Relaxed structures from a DFT study of a free-standing (010) film of 6 cation layers cut from polar orthorhombic (Pca21) Hf0.5Zr0.5O2; polar axis c, Hf and Zr in alternate planes, with 4 H2O taken up on each face per 27 Å² cell

They can include metastable forms, forms that only their symmetry keeps from distorting, and reference structures, such as a clean host or a free molecule. Many lattices were held, and may come from another functional. Learned potentials proposed many of the starting structures, and made any amorphous part.

A film (16 H, 6 Hf, 32 O and 6 Zr atoms), relaxed in r2SCAN+rVV10:
60
Lattice="5.0614 0 0 -0.0189 5.2481 0 0 0 34.3" pbc="T T F"
H 4.135 1.222 6.997
H 1.601 1.304 6.987
O 0.691 1.249 7.351
O 3.223 1.286 7.354
H 0.725 0.423 7.892
H 3.25 2.131 7.862
H 4.091 3.845 8.871
H 1.538 3.991 8.906
H 0.628 1.937 9.047
H 3.149 0.634 9.061
O 3.332 3.282 9.128
O 0.789 4.558 9.174
O 3.074 0.667 10.041
O 0.553 1.92 10.027
Zr 3.717 2.477 10.949
Hf 1.199 0.156 10.971
O 4.994 3.883 11.911
O 2.447 3.997 11.913
O 4.985 1.269 12.321
O 2.437 1.364 12.324
Hf 1.186 2.793 13.279
Zr 3.712 5.089 13.292
O 3.03 3.285 14.252
O 0.508 4.54 14.28
O 3.044 0.663 15.017
O 0.521 1.915 14.989
Hf 1.202 0.173 15.988
Zr 3.726 2.462 15.976
O 4.997 3.858 16.95
O 2.448 4.023 16.95
O 5.007 1.235 17.354
O 2.457 1.399 17.354
Hf 1.193 2.798 18.316
Zr 3.717 5.087 18.329
O 3.035 3.288 19.287
O 0.513 4.54 19.315
O 0.518 1.918 20.024
O 3.04 0.663 20.052
Hf 1.196 0.172 21.024
Zr 3.722 2.467 21.012
O 4.976 3.896 21.983
O 2.429 3.991 21.981
O 5.004 1.263 22.393
O 2.456 1.377 22.391
Hf 1.191 2.785 23.333
Zr 3.708 5.105 23.354
O 3.064 3.298 24.266
O 0.545 4.55 24.276
O 0.797 1.941 25.132
O 3.344 0.668 25.172
H 3.137 3.269 25.246
H 0.618 4.567 25.256
H 4.104 1.23 25.427
H 1.545 1.374 25.402
H 0.711 3.06 26.416
H 3.239 4.777 26.44
O 0.678 3.89 26.95
O 3.208 3.937 26.956
H 1.588 3.948 27.313
H 4.12 3.87 27.312

A film (16 H, 6 Hf, 32 O and 6 Zr atoms), relaxed in r2SCAN+rVV10:
60
Lattice="5.0614 0 0 -0.0189 5.2481 0 0 0 35.7" pbc="T T F"
H 0.303 4.034 7.005
H 3.505 2.435 7.745
H 1.021 2.865 7.717
O 0.171 3.364 7.681
O 2.606 2.106 7.922
H 2.678 1.585 8.759
H 2.29 3.562 9.411
H 4.907 4.18 9.397
H 3.55 0.229 10.239
H 1 2.453 10.318
O 4.693 4.405 10.319
O 2.831 0.914 10.373
O 0.311 1.748 10.441
O 2.148 3.554 10.367
Hf 1.218 0.074 11.513
Zr 3.753 2.61 11.54
O 0.032 3.762 12.666
O 2.541 4.191 12.684
O 2.485 1.525 12.846
O 5.039 1.16 12.88
Hf 1.276 2.774 13.981
Zr 3.813 5.153 14.005
O 3.029 3.333 14.987
O 0.5 4.503 15.025
O 2.99 0.731 15.647
O 0.467 1.866 15.609
Hf 1.238 0.173 16.676
Zr 3.765 2.494 16.661
O 5.042 3.847 17.674
O 2.494 4.066 17.67
O 5.052 1.223 18.024
O 2.503 1.442 18.028
Hf 1.228 2.797 19.022
Zr 3.755 5.118 19.038
O 2.981 3.356 20.051
O 0.458 4.491 20.089
O 3.038 0.709 20.711
O 0.509 1.88 20.673
Hf 1.285 0.152 21.717
Zr 3.822 2.53 21.694
O 5.029 3.786 22.818
O 2.474 4.151 22.853
O 0.04 1.14 23.033
O 2.549 1.568 23.014
Hf 1.208 2.701 24.186
Zr 3.742 5.237 24.158
O 2.156 0.934 25.33
O 2.821 3.541 25.326
O 0.3 4.375 25.257
O 4.701 1.784 25.38
H 0.989 5.08 25.38
H 3.539 2.856 25.46
H 2.298 0.94 26.286
H 4.917 1.56 26.302
H 2.674 4.215 26.937
O 2.604 4.741 27.772
H 3.503 5.067 27.949
H 1.038 0.247 27.984
O 0.187 0.744 28.021
H 0.319 1.416 28.695

A film (16 H, 6 Hf, 32 O and 6 Zr atoms), relaxed in r2SCAN+rVV10:
60
Lattice="5.0614 0 0 -0.0189 5.2481 0 0 0 34.3" pbc="T T F"
H 4.135 1.228 7
H 1.601 1.307 6.993
O 0.691 1.247 7.356
O 3.223 1.295 7.357
H 0.728 0.421 7.895
H 3.254 2.138 7.868
H 4.109 3.844 8.882
H 1.554 3.991 8.913
H 3.159 0.638 9.067
H 0.638 1.933 9.054
O 3.349 3.283 9.139
O 0.804 4.556 9.182
O 3.087 0.667 10.048
O 0.568 1.918 10.035
Hf 1.215 0.154 10.979
Zr 3.733 2.475 10.958
O 5.011 3.881 11.922
O 2.463 3.996 11.923
O 5.001 1.266 12.33
O 2.453 1.362 12.333
Hf 1.202 2.791 13.29
Zr 3.728 5.087 13.302
O 3.046 3.283 14.264
O 0.524 4.537 14.291
O 3.06 0.66 15.028
O 0.537 1.912 15
Hf 1.218 0.17 16
Zr 3.742 2.459 15.988
O 5.013 3.855 16.963
O 2.464 4.02 16.964
O 5.022 1.232 17.366
O 2.473 1.396 17.367
Hf 1.208 2.794 18.33
Zr 3.732 5.083 18.342
O 3.052 3.284 19.301
O 0.53 4.538 19.328
O 0.533 1.915 20.041
O 3.056 0.66 20.068
Hf 1.209 0.169 21.04
Zr 3.733 2.463 21.029
O 4.99 3.894 21.995
O 2.441 3.986 21.987
O 5.018 1.265 22.416
O 2.469 1.361 22.41
Zr 3.719 5.095 23.35
Hf 1.199 2.778 23.366
O 3.105 3.256 24.237
O 0.555 4.556 24.287
O 3.426 0.645 25.2
O 0.951 1.943 25.167
H 3.237 3.163 25.202
H 2.557 1.082 25.338
H 0.686 4.634 25.256
H 0.074 1.574 25.375
H 3.48 4.688 26.323
O 3.42 3.86 26.876
O 0.929 4.744 27.091
H 1.082 0.441 27.227
H 1.808 4.329 27.237
H 4.289 3.851 27.307

A film (16 H, 6 Hf, 32 O and 6 Zr atoms), relaxed in r2SCAN+rVV10:
60
Lattice="5.0614 0 0 -0.0189 5.2481 0 0 0 34.2" pbc="T T F"
H 3.057 1.211 6.983
H 0.527 1.381 6.978
O 1.431 1.336 7.354
O 3.962 1.263 7.356
H 1.404 0.495 7.87
H 3.937 2.115 7.85
H 4.878 3.731 8.91
H 2.32 4.157 8.928
H 1.664 2.017 9.048
H 4.208 0.595 9.065
O 4.015 3.302 9.091
O 1.466 4.585 9.127
O 4.365 0.66 10.034
O 1.819 1.968 10.018
Hf 1.207 0.182 10.939
Zr 3.739 2.486 10.92
O 5.034 3.884 11.856
O 2.487 4.035 11.852
O 2.477 1.301 12.303
O 5.026 1.37 12.298
Hf 1.242 2.818 13.232
Zr 3.761 5.103 13.242
O 3.11 3.292 14.184
O 0.587 4.573 14.213
O 3.125 0.67 14.983
O 0.603 1.948 14.956
Hf 1.263 0.194 15.939
Zr 3.787 2.477 15.927
O -0.007 3.885 16.893
O 2.506 4.032 16.891
O 0.003 1.261 17.308
O 2.516 1.408 17.31
Hf 1.254 2.819 18.263
Zr 3.777 5.102 18.275
O 3.115 3.296 19.218
O 0.594 4.574 19.245
O 3.119 0.67 20.017
O 0.596 1.951 19.988
Hf 1.251 0.197 20.97
Zr 3.77 2.482 20.96
O 2.467 3.928 21.898
O 5.015 3.997 21.904
O 5.043 1.265 22.346
O 2.495 1.415 22.349
Hf 1.197 2.811 23.263
Zr 3.729 5.114 23.281
O 4.356 3.291 24.169
O 1.809 4.598 24.182
O 4.024 0.686 25.108
O 1.474 1.969 25.076
H 4.199 3.227 25.138
H 1.653 4.649 25.152
H 4.887 1.114 25.29
H 2.329 1.54 25.275
H 1.394 3.133 26.334
H 3.925 4.754 26.349
O 3.951 3.904 26.848
O 1.419 3.977 26.845
H 3.047 3.852 27.222
H 0.515 4.022 27.22

A film (16 H, 6 Hf, 32 O and 6 Zr atoms), relaxed in r2SCAN+rVV10:
60
Lattice="5.0614 0 0 -0.0189 5.2481 0 0 0 34.3" pbc="T T F"
H 3.04 1.206 7.016
H 0.51 1.373 7.01
O 1.414 1.329 7.384
O 3.945 1.258 7.39
H 1.389 0.489 7.902
H 3.922 2.111 7.883
H 4.867 3.725 8.942
H 2.309 4.154 8.96
H 4.195 0.592 9.1
H 1.652 2.013 9.081
O 4.004 3.298 9.124
O 1.454 4.582 9.16
O 4.354 0.657 10.068
O 1.808 1.964 10.051
Hf 1.196 0.179 10.972
Zr 3.729 2.482 10.953
O 5.024 3.881 11.89
O 2.477 4.032 11.886
O 2.467 1.298 12.336
O 5.016 1.367 12.331
Hf 1.233 2.815 13.265
Zr 3.752 5.1 13.275
O 3.1 3.291 14.219
O 0.577 4.57 14.249
O 3.116 0.669 15.016
O 0.594 1.945 14.989
Hf 1.258 0.192 15.973
Zr 3.782 2.476 15.961
O -0.01 3.88 16.932
O 2.503 4.034 16.93
O -0.001 1.255 17.341
O 2.512 1.412 17.342
Hf 1.249 2.817 18.299
Zr 3.772 5.102 18.313
O 3.094 3.304 19.269
O 0.573 4.561 19.298
O 3.102 0.681 20.039
O 0.579 1.938 20.011
Hf 1.255 0.193 21.01
Zr 3.782 2.486 20.998
O 5.037 3.916 21.964
O 2.49 4.012 21.961
O 0.006 1.289 22.385
O 2.519 1.394 22.38
Hf 1.247 2.807 23.32
Zr 3.761 5.125 23.337
O 3.121 3.315 24.248
O 0.6 4.58 24.257
O 0.962 1.95 25.123
O 3.485 0.712 25.152
H 3.269 3.272 25.219
H 0.751 4.619 25.227
H 2.616 1.129 25.332
H 0.103 1.53 25.322
H 1.029 3.093 26.405
H 3.55 4.802 26.423
O 0.994 3.93 26.924
O 3.525 3.955 26.924
H 4.436 3.884 27.28
H 1.901 3.997 27.29
